Calculated properties

DFT-PBEsol gives a (001) slab of monoclinic BeP$_2$ in C2/c (3.7 Å thick film) a surface energy of 1.5 J/m².

PET-OMat-S (machine-learned potential) gives a (10$\bar{1}$0) slab of trigonal MnCo in P$\bar{3}$m1 (4.2 Å thick film) a surface energy of 2.6 J/m².